First-principles data

SrYCuTe3 in Cmcm | r2SCAN + SOC (remark: The undoped crystal's own electrons and holes change the coefficient by 10 μV/K or more up to 10¹⁹ per cm³ at 900 K, and the second set's often at heavier doping and lower temperature too. Those values hang on the gap, and on giving electrons and holes the same relaxation time. r2SCAN usually makes a gap too narrow. HSE06 gives these bands a gap of 0.97 eV) | intrinsic carrier concentration ni at T = 300 K: 3e+13 cm⁻³
Ca3BN3 in P4/mmm | HSE06 + SOC | intrinsic carrier concentration ni at T = 600 K: 1.9e+14 cm⁻³